rhombohedral ordered GaP0.8As0.2 (R3m), shear strain of +1.5% between the [0001] and [1-100] directions by GFN1-xTB (tight binding) → strain energy E_s 0.525 meV per atom, shear stress 0.491 GPa
cubic SnCsBr3, (110) in-plane biaxial strain of +0.5% by DFT (PBEsol) → strain energy E_s 0.178 meV per atom, average in-plane stress (tensile positive) 0.176 GPa
w-BN (P63mc), -3% uniaxial strain along [11-20] by non-SCC DFTB (tight binding) → strain energy E_s 13.43 meV per atom, stress along the uniaxial loading direction (positive for tension) -23.53 GPa
4H-GaSe, (0001) in-plane biaxial strain of +4.5% by PBE+D3(BJ) → strain energy E_s 29.56 meV per atom, average in-plane stress (tensile positive) 4.005 GPa
orthorhombic CoFeAs2 (Pmn21), (001) in-plane biaxial strain of +2.4% by PET-OMAD-S (machine-learned potential) → strain energy E_s 13.76 meV per atom, average in-plane stress (tensile positive) 6.916 GPa
tetragonal CdPbGeS4 (I-4), (001) in-plane biaxial strain of +1.2% by DFT (PBEsol) → strain energy E_s 0.707 meV per atom, average in-plane stress (tensile positive) 0.363 GPa
orthorhombic Sc2LuN3 (Immm), +1.6% uniaxial deformation along [001] by MACE-MPA-0 (machine-learned potential) → strain energy E_s 3.627 meV per atom, stress along the uniaxial loading direction (positive for tension) 5.938 GPa
orthorhombic Ni3GeSi (Cmcm), shear strain of +1.5% between the [001] and [100] directions by PET-OMat-S (machine-learned potential) → strain energy E_s 0.935 meV per atom, shear stress 1.516 GPa